DFT results

At the HSE06 on r²SCAN+rVV10 geometries level, a free-standing (010) film of 4 cation layers cut from polar orthorhombic (Pca21) ZrO2 (polar axis c, bare) (remark: not checked against measurements) shows a surface energy γ (mean of both faces) of 1.73 J/m^2, a ΔE_tot w.r.t. the bulk P21/c phase of 784.4 meV per cation, a parent bulk phase energy with the monoclinic (P21/c) bulk set to zero of 62.7 meV per cation and a size of the vacuum-level shift from one face to the other of 0.00 eV.